DFT results

With DFT (r2SCAN), we obtain for tetragonal Hf₃Rh [No. 123] an EFG tensor eigenvalue Vzz for Rh of -2.82 ×10²¹ V/m² and an EFG asymmetry (Rh) of 0.00. Calculations on monoclinic C₆H₁₀CoN₂O₈ [No. 15] with r²SCAN+U+rVV10 shifted to the HSE06 gap yield a principal index of refraction at λ = 589 nm with vibration direction 32° from c of 1.51, a refractive index nb at 589 nm of 1.84 and a refractive index for 589 nm light polarised at an angle of 53° to the a-axis of 1.85. With r²SCAN+rVV10, we obtain for Cs3In2PuBr9 [C2/m] a nearest-neighbour In–Br distance of 2.83 Å, a nearest-neighbour Pu–Br distance of 2.86 Å and a nearest-neighbour Cs–Br distance of 3.64 Å. Calculations on rhombohedral KNa₂LaBr₆ [No. 146] with r²SCAN + spin-orbit coupling yield a valence-band spin splitting Δv of 3 meV, a linear spin-splitting coefficient for holes of 0.10 eV Å and a spin-orbit-induced spin splitting in the conduction band of 3 meV. With DFT (r2SCAN), we obtain for tetragonal FeCoPt₂ [No. 139] a 450 nm reflectance of 64 %, a 550 nm reflectance of 63 %, a 633 nm reflectance of 60 % and a 650 nm reflectance of 60 %. With DFT (r2SCAN), we obtain for orthorhombic Y₂NiIr [No. 38] an yttrium 4d occupation number per atom of 2.0, a band center ε_4d − EF of occupied Y states of -2.35 eV, a nickel 3d occupation number per atom of 8.9, a band center ε_3d − EF of occupied Ni states of -1.76 eV, an iridium 5d occupation number per atom of 8.2 and a band center ε_5d − EF of occupied Ir states of -2.65 eV. Calculations on orthorhombic ordered TiGa₀.₅Al₁.₅ [No. 65] with DFT (r2SCAN) yield a bulk modulus of 117 GPa. Calculations on ReH2Cl6 [C2/c] with r²SCAN+rVV10 yield a Bader volume averaged over Re sites of 13.5 Å³, a Bader volume averaged over H sites of 4.0 Å³ and a Bader volume averaged over Cl sites of 29.2 Å³. Calculations on tetragonal ScMgPd₆ [No. 123] with DFT (r2SCAN) yield an atomic volume of 15 A^3/atom. Calculations on tetragonal Ni₂RhCuN [No. 123] with DFT (r2SCAN) yield a magnetic moment at the Ni site of 0.13 μB, a magnetic moment at the Rh site of 0.05 μB and a magnetic moment at the N site of 0.04 μB. With DFT (r2SCAN), we obtain for triclinic SrNb(BO₃)₂ [No. 2] a Bader volume averaged over Sr sites of 17.0 Å³, a Bader volume averaged over Nb sites of 10.4 Å³, a Bader volume averaged over B sites of 1.6 Å³ and a Bader volume averaged over O sites of 14.8 Å³. Calculations on Al7S10 [R32] with r²SCAN shifted to the HSE06 gap yield an absorption threshold for vertical transitions at α = 1 μm⁻¹ of 3.85 eV, a calculated excess of the optical onset over the energy gap of 0.17 eV, an absorption threshold for vertical transitions at α = 10 μm⁻¹ of 4.97 eV, an α_dir(589 nm) of 0.00 per μm and an ideal solar conversion efficiency of a 0.5 micron thick PV cell without phonon-assisted absorption of 0.2 %.